## Sc2Ga3AlN6 in Cmmm, No. 65
DFT (PBEsol) results
remark: doubtful
static k value: 81.2

## SrAl2Te4 in P4/nbm, No. 125
DFT (PBEsol) results
remark: doubtful
static k value: 11.7

## Rb2KNb3O9 in P3m1, No. 156
DFT (PBEsol) results
static k value: 31.0

## CuCoS2 in P2_1/m, No. 11
DFT (PBEsol) results
remark: doubtful
static k value: 20.6

## ordered HfSi0.5Ge0.5O4 in I-4m2, No. 119
DFT (PBEsol) results
static k value: 13.2

## Sc2ZnO4 in Fd-3m, No. 227
r²SCAN+D3(BJ) results
static k value: 15.1

## CaB2SiO6 in R-3, No. 148
DFT (PBEsol) results
static k value: 8.8

## YScIn2N4 in C2/m, No. 12
DFT (r2SCAN) results
static k value: 61.8